Calculated properties

1. rutile SnO2 (P42/mnm), (001) surface, 6.5 Å film: PET-MAD-S 1.6 (machine-learned potential) specific surface energy 1.98 J/m2
2. FeSbAs (Pmn21), (100) surface, 4.5 Å film: DFT (PBE) (remark: doubtful) specific surface energy 1.02 J/m2
3. Fe3PtNi2(100) surface (C2/m), d_slab = 7.7 Å: EAM (force field) specific surface energy 2.14 J/m2
4. GeSb (Fm-3m), (001) surface, 14.3 Å film: DFT (PBE) (remark: doubtful: it includes the strain energy of another functional's geometry) specific surface energy 0.28 J/m2